DFT results

beta-Si3N4, Al_Si by DD-RSH-CAM (remark: this method missed its lab check on levels) => luminescence band width at 300 K for capture of an electron by the defect with charge 0 0.73 eV
a free-standing (110) film of 8 cation layers cut from polar orthorhombic (Pca21) Hf0.5Zr0.5O2, polar axis c, Hf and Zr in alternate planes, at +1.5% biaxial strain, bare by one-shot HSE06 on r²SCAN+rVV10 orbitals and geometries (remark: not checked against measurements; the k-mesh can miss a band edge) => electron affinity E_vac − EC (bulk EC, avg. of both faces) 1.13 eV
KNbO3(001) thin-film capacitor (polar tetragonal P4mm phase) with Rh-terminated RhAl(001) electrodes at zero bias (short circuit), 17 cation planes thick, ending in KO, CsCl-type RhAl strained to fit the film, abrupt single-domain model by r²SCAN+rVV10 (remark: not checked against measurements) => bulk-averaged out-of-plane polar cation–anion offset Δz_bulk 0.14 angstrom
clean RuAl(110) slab, surface Ru atom (bonded to 6 Al and 4 Ru, and to Cl of the adsorbate; 0.2 Å above the adsorbate-free surface's top heavy atom; one of 4 alike) beside intact adsorbed WCl5, coverage 1.00 per nm² by PBEsol ΔSCF on r²SCAN+rVV10 geometries (remark: its lab check passed, but had no case like this; at best metastable, as a reacted form is lower) => ΔEB(Ru 3d5/2) relative to the substrate line 0.27 eV
gaseous Mo(MeCp)(NO), name: (methylcyclopentadienyl)(nitrosyl)molybdenum by r²SCAN-D4//ωB97X-D3(BJ) (remark: not checked against measurements; a ground state's spin is unsure) => vertical ionization potential 6.45 eV, adiabatic IE 6.24 eV, vertical electron affinity 1.08 eV, adiabatic electron affinity Eea 1.28 eV
NF3 on H-terminated Si0.5Ge0.5(100)-(2×1), with one H per dimer atom, coverage 0.82 per nm², reacted: split into NF2 (on Ge) and F (on Si), 1 F-N bond opened by HSE06-D3//r²SCAN+rVV10 (remark: not checked against measurements; one random arrangement of the alloy; other products may be lower) => energy change on reactive adsorption of the gas-phase molecule (negative if exothermic) -2.76 eV
Si in Fd-3m, no. 227, substitutional Sb solute on the Si site at a coherent (111) twin boundary, charge 0, with its carrier, as in a heavily doped crystal by PBEsol on rescaled r²SCAN geometries (VASP) (remark: not checked against measurements) => ΔE_seg (site adjacent to the fault plane, nearest position, negative = segregation favored) -0.045 eV
Ni5Al3 in Cmmm, no. 65, Ni–Al vacancy pair, with the a axis shorter than b by RPBE (remark: not checked against measurements) => pairing energy (isolated defects minus complex) for Al vacancy and Ni vacancy 0.00 eV